DFT results

| Crystal | Space group | Method | Result |
|---|---|---|---|
| MgHgZn2S4 | I-4 | DFT-HSE06 | calculated band gap 2.6 eV |
| monoclinic InAu₃Pd₆ | P2₁/m | G0W0 from r2SCAN | lifetime of electrons at 2 eV by G0W0 9.9 fs; inelastic mean free path of electrons at 2 eV by G0W0 9.3 nm; inelastic mean free path of electrons at 5 eV by G0W0 2.11 nm; lifetime of holes at 2 eV by G0W0 2.5 fs; inelastic mean free path of holes at 2 eV by G0W0 0.4 nm |